DFT (r2SCAN) predicts that an O atom (bonded to 1 Ga and 2 Zn; 2.84 Å from the defect) at an O vacancy holding one H (charge +1; as H on metal; the missing O was bonded to 2 Ga and 1 Zn; nearest metals Ga at 1.8 Å, Zn at 1.9 Å, Zn at 2.5 Å, Ga at 3.2 Å and Zn at 3.6 Å) in a-GaZnO (Ga:Zn = 1:2) (remark: not checked against measurements; a learned potential made the glass; includes a lasting rearrangement of the glass; without the cell's charged background, about 0.2 eV higher per unit of positive charge; with the core hole its sign may differ) has an O 1s binding energy shift in the initial-state approximation, relative to the O mean in the pristine film of -0.41 eV and a defect-induced initial-state shift in the O 1s binding energy of the same atom of 0.09 eV.
DFT (r2SCAN) gives an O atom (bonded to 1 In and 3 Zn; 2.78 Å from the defect) at an O vacancy (charge 0; the missing O was bonded to 1 In and 3 Zn; nearest metals Zn at 1.4 Å, Zn at 1.8 Å, In at 2.0 Å, Zn at 2.5 Å and Zn at 3.1 Å) in a-InZnO (In:Zn = 1:3) (remark: not checked against measurements; a learned potential made the glass; the structure isn't a minimum in HSE06; with the core hole its sign may differ) an O 1s binding energy shift in the initial-state approximation, relative to the O mean in the pristine film of 0.01 eV and a defect-induced initial-state shift in the O 1s binding energy of the same atom of 0.07 eV.
DFT (r2SCAN) gives an O atom (bonded to 1 In, 1 Ga and 1 Zn; 3.79 Å from the defect) at an O vacancy (charge 0; the missing O was bonded to 1 In, 1 Ga and 1 Zn; nearest metals Zn at 2.2 Å, In at 2.2 Å, Ga at 2.6 Å, Zn at 3.2 Å and Zn at 3.3 Å) in a-InGaZnO4 at a low density of 5.53 g/cm³ (remark: not checked against measurements; a learned potential made the glass; it may ionize in a larger cell; with the core hole its sign may differ) an O 1s binding energy shift in the initial-state approximation, relative to the O mean in the pristine film of -0.12 eV and a defect-induced initial-state shift in the O 1s binding energy of the same atom of -0.11 eV.
DFT (r2SCAN) gives an O atom (bonded to 3 Ga; 2.94 Å from the defect) at an O vacancy holding one H (charge +1; as H on metal; the missing O was bonded to 1 In and 2 Ga; nearest metals Ga at 2.1 Å, In at 2.3 Å, Ga at 2.7 Å, Ga at 3.3 Å and In at 3.5 Å) in a-InGaO (In:Ga = 3:1) (remark: not checked against measurements; a learned potential made the glass; without the cell's charged background, about 0.2 eV higher per unit of positive charge; with the core hole its sign may differ) an O 1s binding energy shift in the initial-state approximation, relative to the O mean in the pristine film of 0.03 eV and a defect-induced initial-state shift in the O 1s binding energy of the same atom of -0.01 eV.
DFT (r2SCAN) gives an O atom (bonded to 4 In; 3.10 Å from the defect) at interstitial H (charge +1; as a hydroxyl; nearest metals Zn at 2.4 Å, Zn at 2.4 Å, In at 2.5 Å, Zn at 2.8 Å and In at 2.9 Å) in amorphous In-Ga-Zn oxide (In:Ga:Zn = 5:1:6) (remark: not checked against measurements; a learned potential made the glass; without the cell's charged background, about 0.2 eV higher per unit of positive charge; with the core hole its sign may differ) an O 1s binding energy shift in the initial-state approximation, relative to the O mean in the pristine film of -0.02 eV and a defect-induced initial-state shift in the O 1s binding energy of the same atom of 0.01 eV.
DFT (r2SCAN) gives an O atom (bonded to 2 In and 1 Zn; 2.95 Å from the defect) at an O vacancy holding one H (charge +1; as H on metal; the missing O was bonded to 3 In and 1 Zn; nearest metals Zn at 2.1 Å, In at 2.1 Å, In at 2.6 Å, In at 3.1 Å and In at 3.2 Å) in a-InZnO (In:Zn = 1:2) (remark: not checked against measurements; a learned potential made the glass; without the cell's charged background, about 0.2 eV higher per unit of positive charge; with the core hole its sign may differ) an O 1s binding energy shift in the initial-state approximation, relative to the O mean in the pristine film of -0.39 eV and a defect-induced initial-state shift in the O 1s binding energy of the same atom of 0.19 eV.
DFT (r2SCAN) predicts that an O atom (bonded to 3 In and 1 Ga; 3.88 Å from the defect) at an O vacancy holding two H (charge 0; as two H on metals; the missing O was bonded to 4 In; nearest metals In at 2.1 Å, In at 2.2 Å, In at 2.6 Å, In at 2.6 Å and In at 3.5 Å) in a-InGaO (In:Ga = 2:1) (remark: not checked against measurements; a learned potential made the glass; with the core hole its sign may differ) has an O 1s binding energy shift in the initial-state approximation, relative to the O mean in the pristine film of 0.89 eV and a defect-induced initial-state shift in the O 1s binding energy of the same atom of 0.33 eV.
DFT (r2SCAN) predicts that an O atom (bonded to 4 In; 3.77 Å from the defect) at an O vacancy holding one H (charge -1; as H on metal; the missing O was bonded to 2 In and 1 Zn; nearest metals Zn at 1.8 Å, In at 2.1 Å, In at 2.3 Å, In at 3.3 Å and In at 3.4 Å) in amorphous In-Ga-Zn oxide (In:Ga:Zn = 2:1:3) (remark: not checked against measurements; a learned potential made the glass; metals trap two of the electrons, and in HSE06 such forms are almost never as stable as charge +1; includes a lasting rearrangement of the glass; without the cell's charged background, about 0.2 eV higher per unit of positive charge; with the core hole its sign may differ) has an O 1s binding energy shift in the initial-state approximation, relative to the O mean in the pristine film of 0.04 eV and a defect-induced initial-state shift in the O 1s binding energy of the same atom of -0.03 eV.
DFT (r2SCAN) gives an O atom (bonded to 4 Zn; 3.84 Å from the defect) at an O vacancy (charge +2; the missing O was bonded to 4 Zn; nearest metals Zn at 2.1 Å, Zn at 2.3 Å, Zn at 2.3 Å, Zn at 2.4 Å and Zn at 2.9 Å) in a-GaZnO (Ga:Zn = 1:5) (remark: not checked against measurements; a learned potential made the glass; without the cell's charged background, about 0.2 eV higher per unit of positive charge; with the core hole its sign may differ) an O 1s binding energy shift in the initial-state approximation, relative to the O mean in the pristine film of 0.17 eV and a defect-induced initial-state shift in the O 1s binding energy of the same atom of 0.15 eV.
DFT (r2SCAN) predicts that an O atom (bonded to 1 In and 2 Ga; 2.94 Å from the defect) at an O vacancy holding two H (charge 0; as two H on metals; the missing O was bonded to 2 In, 1 Ga and 1 Zn; nearest metals In at 1.6 Å, Ga at 1.8 Å, Zn at 2.7 Å, In at 3.3 Å and Ga at 3.8 Å) in amorphous In-Ga-Zn-O (In:Ga:Zn = 1:3:2) (remark: not checked against measurements; a learned potential made the glass; the structure isn't a minimum in HSE06; includes a lasting rearrangement of the glass; with the core hole its sign may differ) has an O 1s binding energy shift in the initial-state approximation, relative to the O mean in the pristine film of 0.20 eV and a defect-induced initial-state shift in the O 1s binding energy of the same atom of 0.03 eV.
DFT (r2SCAN) predicts that an O atom (bonded to 2 In and 1 Ga; 2.92 Å from the defect) at interstitial H (charge -1; as H on metal; nearest metals Ga at 1.8 Å, In at 2.1 Å, Zn at 2.6 Å, Zn at 2.7 Å and In at 3.0 Å) in amorphous In-Ga-Zn-O (In:Ga:Zn = 2:1:1) (remark: not checked against measurements; a learned potential made the glass; usually not the lowest form at this charge; without the cell's charged background, about 0.2 eV higher per unit of positive charge; with the core hole its sign may differ) has an O 1s binding energy shift in the initial-state approximation, relative to the O mean in the pristine film of -0.25 eV and a defect-induced initial-state shift in the O 1s binding energy of the same atom of -0.06 eV.
DFT (r2SCAN) gives an O atom (bonded to 2 In and 1 Ga; 2.69 Å from the defect) at an O vacancy holding two H (charge 0; as two H on metals; the missing O was bonded to 3 In; nearest metals In at 1.7 Å, In at 2.3 Å, In at 2.3 Å, In at 3.1 Å and In at 3.6 Å) in amorphous In-Ga-Zn-O (In:Ga:Zn = 10:1:1) (remark: not checked against measurements; a learned potential made the glass; with the core hole its sign may differ) an O 1s binding energy shift in the initial-state approximation, relative to the O mean in the pristine film of -0.17 eV and a defect-induced initial-state shift in the O 1s binding energy of the same atom of -0.07 eV.
DFT (r2SCAN) predicts that an O atom (bonded to 3 Ga; 2.47 Å from the defect) at interstitial H (charge -1; as H on metal; nearest metals Ga at 1.6 Å, Ga at 1.9 Å, Ga at 2.6 Å, Zn at 2.7 Å and Zn at 3.2 Å) in a-GaZnO (Ga:Zn = 2:1) (remark: not checked against measurements; a learned potential made the glass; usually not the lowest form at this charge; without the cell's charged background, about 0.2 eV higher per unit of positive charge; with the core hole its sign may differ) has an O 1s binding energy shift in the initial-state approximation, relative to the O mean in the pristine film of 0.20 eV and a defect-induced initial-state shift in the O 1s binding energy of the same atom of -0.23 eV.
DFT (r2SCAN) predicts that an O atom (bonded to 1 In and 2 Ga; 3.80 Å from the defect) at interstitial H (charge -1; as H on metal; nearest metals In at 1.8 Å, Ga at 2.7 Å, In at 2.8 Å, Ga at 2.9 Å and Ga at 3.1 Å) in a-InGaO (In:Ga = 1:1) (remark: not checked against measurements; a learned potential made the glass; usually not the lowest form at this charge; without the cell's charged background, about 0.2 eV higher per unit of positive charge; with the core hole its sign may differ) has an O 1s binding energy shift in the initial-state approximation, relative to the O mean in the pristine film of -0.30 eV and a defect-induced initial-state shift in the O 1s binding energy of the same atom of 0.04 eV.
DFT (r2SCAN) predicts that an O atom (bonded to 1 Ga and 2 Zn; 3.35 Å from the defect) at interstitial H (charge -1; as a hydroxyl; nearest metals Zn at 2.3 Å, Zn at 2.4 Å, Ga at 2.4 Å, Zn at 2.7 Å and Zn at 2.9 Å) in amorphous In-Ga-Zn-O (In:Ga:Zn = 1:3:6) (remark: not checked against measurements; a learned potential made the glass; metals trap two of the electrons, and in HSE06 such forms are almost never as stable as charge +1; without the cell's charged background, about 0.2 eV higher per unit of positive charge; with the core hole its sign may differ) has an O 1s binding energy shift in the initial-state approximation, relative to the O mean in the pristine film of -0.27 eV and a defect-induced initial-state shift in the O 1s binding energy of the same atom of 0.08 eV.
DFT (r2SCAN) predicts that an O atom (bonded to 2 In and 1 Ga; 3.12 Å from the defect) at interstitial H (charge -1; as a hydroxyl; nearest metals Ga at 2.5 Å, In at 2.7 Å, In at 3.0 Å, In at 3.0 Å and In at 3.3 Å) in amorphous In-Ga-Zn-O (In:Ga:Zn = 3:1:1) (remark: not checked against measurements; a learned potential made the glass; it may ionize in a larger cell; metals trap two of the electrons, and in HSE06 such forms are almost never as stable as charge +1; includes a lasting rearrangement of the glass; without the cell's charged background, about 0.2 eV higher per unit of positive charge; with the core hole its sign may differ) has an O 1s binding energy shift in the initial-state approximation, relative to the O mean in the pristine film of 0.00 eV and a defect-induced initial-state shift in the O 1s binding energy of the same atom of 0.06 eV.
DFT (r2SCAN) gives an O atom (bonded to 3 In and 1 Zn; 2.90 Å from the defect) at interstitial H (charge -1; as H on metal; nearest metals Zn at 1.7 Å, Zn at 1.8 Å, In at 2.4 Å, In at 3.2 Å and Ga at 3.2 Å) in amorphous In-Ga-Zn oxide (In:Ga:Zn = 4:2:3) (remark: not checked against measurements; a learned potential made the glass; usually not the lowest form at this charge; includes a lasting rearrangement of the glass; without the cell's charged background, about 0.2 eV higher per unit of positive charge; with the core hole its sign may differ) an O 1s binding energy shift in the initial-state approximation, relative to the O mean in the pristine film of -0.39 eV and a defect-induced initial-state shift in the O 1s binding energy of the same atom of -0.16 eV.
DFT (r2SCAN) gives an O atom (bonded to 2 In, 1 Ga and 1 Zn; 2.82 Å from the defect) at interstitial H (charge +1; as a hydroxyl; nearest metals Ga at 2.4 Å, Zn at 2.6 Å, In at 2.6 Å, Ga at 3.1 Å and Ga at 3.5 Å) in amorphous In-Ga-Zn oxide (In:Ga:Zn = 1:1:4) (remark: not checked against measurements; a learned potential made the glass; without the cell's charged background, about 0.2 eV higher per unit of positive charge; with the core hole its sign may differ) an O 1s binding energy shift in the initial-state approximation, relative to the O mean in the pristine film of 0.20 eV and a defect-induced initial-state shift in the O 1s binding energy of the same atom of 0.39 eV.
DFT (r2SCAN) predicts that an O atom (bonded to 3 In and 1 Zn; 2.48 Å from the defect) at interstitial H (charge -1; as H on metal; nearest metals Ga at 1.8 Å, In at 2.0 Å, Zn at 2.4 Å, In at 2.5 Å and Ga at 2.8 Å) in amorphous In-Ga-Zn-O (In:Ga:Zn = 3:2:1) (remark: not checked against measurements; a learned potential made the glass; usually not the lowest form at this charge; includes a lasting rearrangement of the glass; without the cell's charged background, about 0.2 eV higher per unit of positive charge; with the core hole its sign may differ) has an O 1s binding energy shift in the initial-state approximation, relative to the O mean in the pristine film of 0.14 eV and a defect-induced initial-state shift in the O 1s binding energy of the same atom of -0.01 eV.
DFT (r2SCAN) predicts that an O atom (bonded to 2 In and 1 Ga; to 3 In and 1 Ga without the defect; 3.89 Å from the defect) at interstitial H (charge +1; as a hydroxyl; nearest metals In at 2.5 Å, In at 2.7 Å, In at 2.7 Å, In at 2.7 Å and Zn at 2.7 Å) in amorphous In-Ga-Zn oxide (In:Ga:Zn = 2:2:1) (remark: not checked against measurements; a learned potential made the glass; includes a lasting rearrangement of the glass; without the cell's charged background, about 0.2 eV higher per unit of positive charge; with the core hole its sign may differ) has an O 1s binding energy shift in the initial-state approximation, relative to the O mean in the pristine film of 0.10 eV and a defect-induced initial-state shift in the O 1s binding energy of the same atom of -0.18 eV.
DFT (r2SCAN) predicts that an O atom (bonded to 5 In; to 4 In without the defect; 2.51 Å from the defect) at an O vacancy holding one H (charge +1; as H on metal; the missing O was bonded to 4 In; nearest metals In at 1.8 Å, In at 2.6 Å, In at 2.6 Å, In at 3.6 Å and In at 3.6 Å) in a-In2O3 (remark: not checked against measurements; a learned potential made the glass; includes a lasting rearrangement of the glass; without the cell's charged background, about 0.2 eV higher per unit of positive charge; with the core hole its sign may differ) has an O 1s binding energy shift in the initial-state approximation, relative to the O mean in the pristine film of -0.17 eV and a defect-induced initial-state shift in the O 1s binding energy of the same atom of 0.55 eV.
DFT (r2SCAN) gives an O atom (bonded to 1 In, 1 Ga and 1 Zn; 2.87 Å from the defect) at interstitial H (charge +1; as a hydroxyl; nearest metals Zn at 2.3 Å, Zn at 2.5 Å, Zn at 2.5 Å, In at 2.6 Å and In at 2.7 Å) in amorphous In-Ga-Zn-O (In:Ga:Zn = 3:1:2) (remark: not checked against measurements; a learned potential made the glass; without the cell's charged background, about 0.2 eV higher per unit of positive charge; with the core hole its sign may differ) an O 1s binding energy shift in the initial-state approximation, relative to the O mean in the pristine film of -0.43 eV and a defect-induced initial-state shift in the O 1s binding energy of the same atom of -0.20 eV.
DFT (r2SCAN) predicts that an O atom (of a hydroxyl; neighbours Zn at 2.09 Å (which has 4 O), Zn at 2.10 Å (4 O), In at 2.21 Å (5 O); H at 0.983 Å; 0.98 Å from the defect) at an O vacancy holding two H (charge +2; as one H on metal and a hydroxyl; the missing O was bonded to 3 In and 1 Ga; nearest metals Ga at 1.8 Å, In at 2.3 Å, In at 2.3 Å, In at 2.3 Å and In at 3.5 Å) in amorphous In-Ga-Zn-O (In:Ga:Zn = 5:1:3) (remark: not checked against measurements; a learned potential made the glass; without the cell's charged background, about 0.2 eV higher per unit of positive charge; with the core hole its sign may differ) has an O 1s binding energy shift in the initial-state approximation, relative to the O mean in the pristine film of 0.95 eV and a defect-induced initial-state shift in the O 1s binding energy of the same atom of 1.14 eV.
DFT (r2SCAN) gives an O atom (bonded to 2 In and 2 Zn; 2.88 Å from the defect) at an O vacancy holding one H (charge +1; as H on metal; the missing O was bonded to 3 In and 1 Ga; nearest metals Ga at 1.8 Å, In at 2.4 Å, In at 2.5 Å, In at 2.5 Å and Ga at 3.6 Å) in amorphous In-Ga-Zn-O (In:Ga:Zn = 2:1:2) (remark: not checked against measurements; a learned potential made the glass; without the cell's charged background, about 0.2 eV higher per unit of positive charge; with the core hole its sign may differ) an O 1s binding energy shift in the initial-state approximation, relative to the O mean in the pristine film of 0.23 eV and a defect-induced initial-state shift in the O 1s binding energy of the same atom of 0.08 eV.